First-principles data

Formula & Space group & Case & Functional & Result \\
\hline
SnGe & F-43m & (110) surface, 4.3 Å film, hydrogen-capped & LDA & ionization potential (IP) 4.77 eV \\
Zn₂GeP₂Cl₂ & C2 & - & PBE+D3(BJ) & formation energy per atom -0.29 eV/atom \\